First-principles data

Q: What does HSE06 give for Ag on the Ga site (Ag(Ga)) in GaAs (charge -1, spin 1/2, about C1 symmetry, nucleus: As with 3 Ga at 2.42 to 2.44 Å and 1 Ag at 2.55 Å, with the most spin) (remark: sensitive to the k-mesh; the isotropic part lacks core polarization; in a test radical the isotropic part was over 25% off the all-electron value)?
A: The principal ⁷⁵As hyperfine value (smallest in size) is 40.8 MHz, the principal ⁷⁵As hyperfine value (middle in size) is 42.2 MHz and the principal ⁷⁵As hyperfine value (largest in size) is 367 MHz.